With PBEsol, we obtain for Co3Ag in P-6m2 a frequency of the lowest Γ-point optical mode (negative values denote imaginary frequencies) of 68.54 cm⁻¹.
With PBEsol+SOC, we obtain for IrCo3Ni2 in P3m1 a magnetic moment of 1.1 μB per atom.
With TM, we obtain for Mo_W⁰ (site 3 of 3) in intermetallic WMo in Amm2, no. 38 (in the molybdenum-rich limit, using a cell of 36 atoms) (remark: doubtful: it includes the strain energy of another functional's geometry) a defect formation energy of 0.0 eV.
Calculations on a two-dimensional structure of Bi₅SbSe₃Te₆ in Cm, no. 8 (1L) with PET-OMAD-S+D3(BJ) (machine-learned potential) yield a cleavage energy of 0.7 J/m².
Calculations on the (112̄0) face of HgS₂SeZn₂ in P3m1, no. 156 (thickness t = 4.0 Å) with LDA yield a calculated energy band gap of 2.3 eV.
Calculations on Liᵢ⁰ in Pb₄S₅Se₂Sn₃ in Cm, no. 8 (cell size N_atoms = 42) with r2SCAN yield a largest atomic shift in the host crystal of 0.374 Å.
With r²SCAN+rVV10, we obtain for Mn_Ir in intermetallic Sr₂CaLaIr in P4/mmm, no. 123 (substituted fraction x = 1/6) (remark: doubtful: it includes the strain energy of another functional's geometry) a substitution energy of 2.1 eV.
With HSE06, we obtain for a slab model of the (101̄0) surface of intermetallic Mg₂Co₃Ga (~8 Å thick, indexed on the ordered crystal's axes, outermost Co replaced by Ru) an electronic density of states near the Fermi level (within about 0.2 eV) of 0.259 states/eV per atom, a spin polarization around the Fermi energy of 34.09 % and a largest local spin magnetic moment μ_spin of 1.983 μB.
Calculations on the (001) face of Br₄I₂K₂Te in C2/m, no. 12 (thickness t = 12.9 Å) with HISS yield a calculated E_g (direct) of 2.938 eV.
Calculations on H₁₂LiNa₃O₂₄Si₈ in P1, no. 1 with MACE-MPA-0 (machine-learned potential) yield a G_H of 28.25 GPa, a Young's modulus (Voigt–Reuss–Hill average) of 69.52 GPa, a frequency of the highest optical mode at Γ in the computed cell of 3576 cm⁻¹, a mixing enthalpy with respect to Fdd2 NaH₃Si₂O₆ and Fdd2 LiH₃Si₂O₆ of 0.095 meV/atom, a Poisson's ratio from the Hill-averaged bulk and shear moduli of 0.231 and a v_L (polycrystal) of 6.106 km/s.
With CHGNet 0.3.0+D3(BJ) (machine-learned potential), we obtain for a sheet of SnO2 in P-3m1 (3 layers) a cleavage energy of 0.4 J/m².
With r²SCAN+rVV10, we obtain for the (010) face of strontium iron nitride SrFeN₂ in P2₁/c, no. 14 (thickness t = 15.3 Å) (remark: doubtful: it includes the strain energy of another functional's geometry) a surface energy γ of 1.2 J/m².